First-principles data

Calculations on MoO2Cl adsorbed on Mo(110) with rev-vdW-DF2 (remark: some starts fell apart, so it may be short-lived) yield a nearest-neighbour distance from adsorbate Mo to surface Mo of 2.47 Å, a minimum bond length from adsorbed-species chlorine to surface molybdenum of 2.59 Å, a minimum bond length from adsorbed-species oxygen to surface molybdenum of 2.12 Å, an intra-adsorbate Mo–Cl bond length of 2.35 Å and an intra-adsorbate Mo–O bond length of 2.16 Å.

With rev-vdW-DF2, we obtain for adsorbed MoNCl on β-phase Mo2N(001) with a mixed Mo–N termination a nearest-neighbour distance from adsorbate Mo to surface Mo of 2.66 Å, a minimum bond length from adsorbed-species chlorine to surface molybdenum of 2.56 Å, a minimum bond length from adsorbed-species nitrogen to surface molybdenum of 1.98 Å, an intra-adsorbate Mo–Cl bond length of 2.44 Å and an intra-adsorbate Mo–N bond length of 1.78 Å.